Compound  Symmetry  System  measured  Theory  Result
Y2GeSiO7  Cm  +1.5% biaxial strain in the (010) plane, other dimensions held  -  PBE  calculated Eg^dir 4.249 eV
LaMnO3  R-3c  spins alternating (0001) planes  LaMnO3 (perovskite, Pnma): band gap = 1.1 eV  PBEsol  calculated band gap 0.0 eV